Computed values

r²SCAN gives Ba2Ca3Si7 in P-62m a Ba 5p electron count per atom (filled states) of 6.0, a DOS-weighted average of E − EF over occupied Ba 5p states of -13.60 eV, a Si 3p electron count per atom (filled states) of 3.4 and a DOS-weighted average of E − EF over occupied Si 3p states of -3.06 eV.
r2SCAN+rVV10 predicts that Mo2Se4Te2W in P3m1 has a W 5d electron count per atom (filled states) of 5.0, a centroid of the occupied W 5d PDOS (E_VBM = 0) of -3.34 eV, a Mo 4d electron count per atom (filled states) of 5.3, a centroid of the occupied Mo 4d PDOS (E_VBM = 0) of -2.77 eV, a Te 5s electron count per atom (filled states) of 1.8 and a centroid of the occupied Te 5s PDOS (E_VBM = 0) of -11.32 eV.
r²SCAN predicts that Zr5Sn3N in P63/mcm has a N 2p electron count per atom (filled states) of 4.1 and a DOS-weighted average of E − EF over occupied N 2p states of -4.56 eV.
r2SCAN+rVV10 gives 1T-PdSe2 a Pd 4d electron count per atom (filled states) of 8.7, a DOS-weighted average of E − EF over occupied Pd 4d states of -4.01 eV, a Se 4p electron count per atom (filled states) of 4.3 and a DOS-weighted average of E − EF over occupied Se 4p states of -3.59 eV.